[r²SCAN molecular dynamics] (110)-oriented tungsten with 4.7 × 10¹⁴ fluorine atoms/cm² added to its bare surface, recoil ejection of WF from the surface, kick along the outward normal to the group WF as a whole with ligands that it shared with its neighbours, which has 10 W-W, 1 W-F and 1 F-W bonds to the surface and whose W lies 1.52 Å below the highest atom, 0.85 nm² cell at 0 K, one trajectory after a recoil of 11.75 eV: normal kinetic energy of WF at 175.04 fs = 1.01 eV, normal kinetic energy of WF at 233.88 fs = 0.52 eV